{"formula": "NbRh₃(110)/AlGaN₂(100) [wurtzite (11-20)]", "xc": "r2SCAN+rVV10", "minimum atom–atom distance between film and substrate [angstrom]": 2.03, "interface dipole potential [eV]": -0.571}
{"formula": "junction between GaAs₀.₈₇₅Sb₀.₁₂₅ and In₀.₃₁₂₅Ga₀.₆₈₇₅P, pseudomorphic on GaAs(001)", "xc": "HSE06 + spin-orbit coupling", "conduction-band edge of In₀.₃₁₂₅Ga₀.₆₈₇₅P above that of GaAs₀.₈₇₅Sb₀.₁₂₅ [eV]": 0.301, "valence-band edge of GaAs₀.₈₇₅Sb₀.₁₂₅ above that of In₀.₃₁₂₅Ga₀.₆₈₇₅P [eV]": 0.603, "calculated Eg(GaAs₀.₈₇₅Sb₀.₁₂₅) [eV]": 1.06, "calculated Eg(In₀.₃₁₂₅Ga₀.₆₈₇₅P) [eV]": 1.96}
{"formula": "P63mc CdS(10-10) on P42/mnm SnO2(110)", "xc": "r2SCAN+rVV10", "work of separation W_sep [J m-2]": 1.21, "minimum atom–atom distance between film and substrate [angstrom]": 2.17, "interface dipole potential [eV]": -0.985}
{"formula": "P63mc GaN(11-20) on I41/amd TiO2(112)", "xc": "r2SCAN+rVV10 with HSE06 band edges", "valence-band edge of GaN above that of TiO₂ [eV]": 1.26, "conduction-band edge of GaN above that of TiO₂ [eV]": 0.863, "measured": "the interface of GaN with TiO2: valence band offset = 0.09 eV (GaN's edge is the higher, oxidised Ti film, XPS), conduction band offset = 0.34 eV (GaN's edge is the higher, oxidised Ti film, XPS)"}